DFT-r2SCAN predicts that LaBAs2 (space group I-42d) has a theoretical density of 6.13 g cm⁻³, an E_coh per atom of 4.58 eV atom⁻¹ and a DOS(EF) of 0.23 per eV per atom.
optB86b-vdW predicts that orthorhombic tantalum rhodium phosphide (TaRhP) (space group Pnma) has a theoretical density of 12.34 g cm⁻³, a formation energy with respect to competing phases of 26 meV/atom and a DOS(EF) of 0.62 per eV per atom.
DFT-r2SCAN gives trigonal Sn12As2P7 (space group P3m1) a theoretical density of 6.02 g cm⁻³, an E_coh per atom of 3.25 eV atom⁻¹ and a DOS(EF) of 0.32 per eV per atom.
r2SCAN+rVV10 gives Cs2S (space group P-3m1) a theoretical density of 3.75 g cm⁻³ and an E_coh per atom of 2.69 eV atom⁻¹. Measurements on Cs2S (Pnma) find a density of 4.15 g/cm³ (pycnometric) and a cohesive energy of 2.74 eV per atom (heats of formation).
DFT-PBE predicts that hexagonal strontium tungsten phosphide (SrW2P2) (space group P-6m2) has a theoretical density of 7.30 g cm⁻³, a formation energy with respect to competing phases of 107 meV/atom, an E_coh per atom of 5.56 eV atom⁻¹ and a DOS(EF) of 0.32 per eV per atom.
r2SCAN+rVV10 gives tetragonal TaO2F (space group P4/mmm) a theoretical density of 6.41 g cm⁻³, a formation energy with respect to competing phases of 146 meV/atom and an E_coh per atom of 6.86 eV atom⁻¹.
DFT-r2SCAN gives rhombohedral gadolinium cobalt boride (GdCo12B6) (space group R-3m) a theoretical density of 8.30 g cm⁻³, a formation energy with respect to competing phases of 13 meV/atom, an E_coh per atom of 5.40 eV atom⁻¹ and a DOS(EF) of 0.57 per eV per atom.
DFT-r2SCAN predicts that monoclinic sodium scandium titanium oxide (NaScTi2O6) (space group P21/m) has a theoretical density of 4.16 g cm⁻³, a formation energy with respect to competing phases of 24 meV/atom and an E_coh per atom of 6.41 eV atom⁻¹.
optB86b-vdW gives orthorhombic lithium bismuth telluride (Li4Bi2Te) (space group Fmmm) a theoretical density of 5.39 g cm⁻³ and a DOS(EF) of 0.182 per eV per atom.
DFT-r2SCAN predicts that cubic Li4BH10N3 (space group I213) has a theoretical density of 1.05 g cm⁻³, a formation energy with respect to competing phases of 5 meV/atom and an E_coh per atom of 3.30 eV atom⁻¹.
DFT-r2SCAN predicts that inverse Heusler RuFe2Ge has a theoretical density of 9.39 g cm⁻³, a formation energy with respect to competing phases of 57 meV/atom, an E_coh per atom of 4.99 eV atom⁻¹ and a DOS(EF) of 0.57 per eV per atom.
DFT-r2SCAN gives tetragonal lanthanum copper silicide (LaCuSi3) (space group I4mm) a theoretical density of 5.36 g cm⁻³, a formation energy with respect to competing phases of 112 meV/atom, an E_coh per atom of 4.78 eV atom⁻¹ and a DOS(EF) of 0.39 per eV per atom.
DFT-r2SCAN gives tetragonal tantalum beryllium germanide (Ta2Be2Ge) (space group P4/mbm) a theoretical density of 11.60 g cm⁻³, an E_coh per atom of 5.65 eV atom⁻¹ and a DOS(EF) of 0.515 per eV per atom.
DFT-r2SCAN predicts that hexagonal titanium nickel germanide (Ti2Ni3Ge) (space group P63/mmc) has a theoretical density of 7.45 g cm⁻³, a formation energy with respect to competing phases of 87 meV/atom, an E_coh per atom of 5.05 eV atom⁻¹ and a DOS(EF) of 0.88 per eV per atom.
DFT-PBEsol predicts that tetragonal intermetallic PaRuPd2 (space group P4/mmm) has a theoretical density of 13.71 g cm⁻³ and a DOS(EF) of 0.62 per eV per atom.
DFT-PBE predicts that hexagonal strontium silicide (SrSi2) (space group P6/mmm) has a theoretical density of 3.46 g cm⁻³, a formation energy with respect to competing phases of 51 meV/atom, an E_coh per atom of 3.89 eV atom⁻¹ and a DOS(EF) of 0.64 per eV per atom. Measurements on SrSi2 (cubic, P4332) find a density of 3.35 g/cm³.
DFT-r2SCAN predicts that orthorhombic scandium zirconium silicide (Sc5Zr5Si6) (space group Amm2) has a theoretical density of 4.60 g cm⁻³, a formation energy with respect to competing phases of 13 meV/atom, an E_coh per atom of 5.62 eV atom⁻¹ and a DOS(EF) of 0.38 per eV per atom.
DFT-r2SCAN gives monoclinic Na2KB3O6 (space group C2/c) a theoretical density of 2.47 g cm⁻³, a formation energy with respect to competing phases of 17 meV/atom and an E_coh per atom of 5.65 eV atom⁻¹.
DFT-r2SCAN predicts that Sr2CoTaO6 (space group Fm-3m) has a theoretical density of 7.25 g cm⁻³, a formation energy with respect to competing phases of -15 meV/atom and an E_coh per atom of 6.16 eV atom⁻¹.
DFT-r2SCAN predicts that TiRh7 (space group Fm-3m) has a theoretical density of 11.54 g cm⁻³, a formation energy with respect to competing phases of -18 meV/atom, an E_coh per atom of 5.70 eV atom⁻¹ and a DOS(EF) of 0.79 per eV per atom.
r2SCAN+rVV10 predicts that BiO (space group R-3m) has a theoretical density of 9.45 g cm⁻³, a formation energy with respect to competing phases of 195 meV/atom, an E_coh per atom of 3.62 eV atom⁻¹ and a DOS(EF) of 0.16 per eV per atom.
r2SCAN+rVV10 predicts that TlSe3Cl (space group P2) has a theoretical density of 5.50 g cm⁻³ and an E_coh per atom of 2.79 eV atom⁻¹.
r2SCAN+rVV10 gives orthorhombic TlLiRbAsO4 (space group Cmc21) a theoretical density of 5.55 g cm⁻³ and an E_coh per atom of 4.13 eV atom⁻¹.
r2SCAN+D3 predicts that orthorhombic Cl (space group Cmce) has a theoretical density of 2.23 g cm⁻³. Experimentally, it has a density of 2030 kg/m³ (solid, solid at low temperature).
r2SCAN+rVV10 gives trigonal LiRb2SbCl6 (space group P-3m1) a theoretical density of 3.09 g cm⁻³ and an E_coh per atom of 3.19 eV atom⁻¹.
r2SCAN+rVV10 gives orthorhombic barium tin oxide (Ba3SnO) (space group Imma) a theoretical density of 5.65 g cm⁻³, a formation energy with respect to competing phases of -69 meV/atom, an E_coh per atom of 4.27 eV atom⁻¹ and a DOS(EF) of 0.02 per eV per atom.
DFT-r2SCAN gives Sr2Pd2Al (space group Fdd2) a theoretical density of 5.59 g cm⁻³, a formation energy with respect to competing phases of -23 meV/atom, an E_coh per atom of 3.76 eV atom⁻¹ and a DOS(EF) of 0.54 per eV per atom.
DFT-r2SCAN gives LaGeSi (space group I-4m2) a theoretical density of 5.76 g cm⁻³ and a DOS(EF) of 0.52 per eV per atom.
DFT-r2SCAN gives tetragonal calcium terbium sulfide (CaTb2S4) (space group I-42d) (ISPIN = 1) a theoretical density of 5.46 g cm⁻³.
r2SCAN+rVV10 predicts that tetragonal tin arsenide (SnAs) (space group I4mm) has a theoretical density of 6.55 g cm⁻³, a formation energy with respect to competing phases of -13 meV/atom, an E_coh per atom of 3.36 eV atom⁻¹ and a DOS(EF) of 0.25 per eV per atom.
r2SCAN+rVV10 predicts that tetragonal barium zinc antimonide (BaZnSb2) (space group I4/mmm) has a theoretical density of 6.23 g cm⁻³, a formation energy with respect to competing phases of 7 meV/atom, an E_coh per atom of 3.12 eV atom⁻¹ and a DOS(EF) of 0.13 per eV per atom. When it is measured, the density is 6.12 g/cm³ (SrZnBi2 type, single crystal, X-ray density, X-ray diffraction).
DFT-r2SCAN predicts that Nb2O (space group P-31m) has a theoretical density of 8.17 g cm⁻³, a formation energy with respect to competing phases of 187 meV/atom, an E_coh per atom of 6.53 eV atom⁻¹ and a DOS(EF) of 0.42 per eV per atom.